Relaxed structures from a DFT study of S on O's site next to a vacancy of Zn in ZnO (P63mc)

They can include metastable forms, forms that only their symmetry keeps from distorting, and reference structures, such as a clean host or a free molecule. Many lattices were held, and may come from another functional. Learned potentials proposed many of the starting structures, and made any amorphous part.

A supercell with the defect (69 O, 1 S and 69 Zn atoms, charge +1, net moment 1 μB), relaxed in HSE06:
139
Lattice="0 11.2078 -5.2115 8.0885 -8.4059 -5.2115 -8.0885 -8.4059 -5.2115" pbc="T T T"
O 0.006 -9.316 -13.667
O -0.042 -3.697 -13.6
Zn 0.005 -7.431 -13.065
Zn -1.651 -4.656 -12.984
Zn 1.58 -4.648 -13.02
Zn -3.239 -1.858 -13.011
Zn -0.015 -1.832 -12.989
Zn 3.22 -1.832 -12.99
O -1.59 -10.301 -11.059
O 0.002 -7.482 -11.082
O 3.217 -7.463 -11.121
O 1.614 -4.654 -11.05
O -4.67 0.798 -11.129
O 1.642 0.931 -11.055
O 4.872 0.936 -11.073
O 0.018 -13.17 -11.03
O 1.612 -10.302 -11.045
O -3.226 -7.482 -11.042
O -1.611 -4.694 -11.023
O -3.201 -1.927 -11.042
O 0.008 -1.861 -11.02
O 3.248 -1.856 -11.03
O -1.567 0.937 -11.049
Zn 1.615 -6.533 -10.455
Zn -1.607 -12.163 -10.418
Zn 1.59 -12.155 -10.397
Zn 0.005 -9.337 -10.425
Zn -1.6 -6.559 -10.413
Zn -3.223 -3.76 -10.398
Zn -0.006 -3.73 -10.413
Zn 3.225 -3.732 -10.422
Zn -4.818 -0.941 -10.429
Zn -1.629 -0.923 -10.428
Zn 1.616 -0.924 -10.406
Zn 4.86 -0.919 -10.417
Zn -3.247 1.823 -10.439
Zn 0.025 1.862 -10.419
Zn 3.235 1.875 -10.426
Zn 6.347 1.976 -10.391
Zn -0.134 -14.993 -10.339
O -3.215 -9.337 -8.477
O 0.006 -9.337 -8.453
O 3.237 -9.329 -8.469
O 1.616 -6.532 -8.473
O 4.839 -6.529 -8.485
O 3.235 -3.738 -8.452
O 4.875 -0.928 -8.451
O -6.503 1.93 -8.462
O -3.232 1.883 -8.452
O 6.454 1.885 -8.453
O -1.622 -12.136 -8.448
O 1.612 -12.136 -8.431
O -4.87 -6.559 -8.401
O -1.615 -6.538 -8.434
O -6.485 -3.741 -8.439
O -3.244 -3.747 -8.415
O -0.006 -3.736 -8.433
O 6.492 -3.737 -8.448
O -4.867 -0.943 -8.445
O -1.625 -0.928 -8.441
O 1.618 -0.925 -8.425
O 0.005 1.876 -8.435
O 3.243 1.868 -8.447
O -4.864 4.687 -8.435
O -1.628 4.68 -8.445
O 1.611 4.667 -8.441
O 4.835 4.672 -8.437
Zn 3.249 -1.87 -7.854
Zn -4.891 0.96 -7.928
Zn -4.817 -10.305 -7.799
Zn -1.616 -10.268 -7.809
Zn 1.62 -10.257 -7.822
Zn 4.843 -10.264 -7.846
Zn -3.216 -7.498 -7.834
Zn 0.013 -7.474 -7.83
Zn 3.227 -7.461 -7.835
Zn -4.865 -4.669 -7.826
Zn -1.615 -4.674 -7.808
Zn 1.616 -4.672 -7.827
Zn 4.855 -4.668 -7.839
Zn -6.459 -1.87 -7.799
Zn -3.242 -1.858 -7.832
Zn -0.011 -1.867 -7.832
Zn 6.474 -1.871 -7.808
Zn -1.623 0.94 -7.834
Zn 1.621 0.947 -7.814
Zn 4.85 0.932 -7.803
Zn -3.228 3.718 -7.798
Zn -0.004 3.739 -7.815
Zn 3.228 3.734 -7.807
Zn -1.624 6.546 -7.834
Zn 1.643 6.539 -7.842
O 3.213 -7.475 -5.856
O 6.35 -7.42 -5.867
O 4.858 -4.65 -5.866
O 3.265 -1.872 -5.884
O 1.639 6.516 -5.857
O 0.159 9.878 -5.885
O -3.198 -7.484 -5.847
O 0.024 -7.481 -5.849
O -4.864 -4.671 -5.836
O -1.629 -4.675 -5.817
O 1.609 -4.668 -5.843
O -0.016 -1.873 -5.841
O -3.244 -1.846 -5.845
O 1.618 0.945 -5.82
O -1.624 0.951 -5.845
O -0.004 3.748 -5.832
O 3.244 3.713 -5.822
O -3.235 3.757 -5.836
O -1.588 6.581 -5.845
S -6.868 -8.549 -5.55
Zn 1.641 -0.96 -5.317
Zn -3.268 1.866 -5.253
Zn -1.552 -6.55 -5.214
Zn 1.619 -6.532 -5.21
Zn 4.768 -6.483 -5.195
Zn -3.222 -3.684 -5.222
Zn 0.001 -3.738 -5.216
Zn 3.238 -3.727 -5.239
Zn 4.875 -0.957 -5.226
Zn -4.872 -0.906 -5.242
Zn -1.625 -0.912 -5.237
Zn -0.015 1.877 -5.228
Zn 3.256 1.852 -5.209
Zn 1.636 4.64 -5.209
Zn -1.624 4.674 -5.212
Zn -4.5 -6.367 -5.079
Zn 0.057 7.277 -5.14
O 3.242 -3.764 -3.278
O 1.666 -0.99 -3.335
O -3.246 -3.737 -3.241
O 0.002 -3.715 -3.203
O -1.611 -0.929 -3.238
O 0.013 1.837 -3.215
Zn 1.622 0.85 -2.804
Zn 0.032 -1.837 -2.744
Zn -1.656 0.948 -2.624
Zn 0.001 3.715 -2.591
